titanium silver fluoride TiAgF6 (space group P-1), neutral O_{i}, 32 atoms per supercell, pure elements as reference by PBEsol → defect formation energy 1.93 eV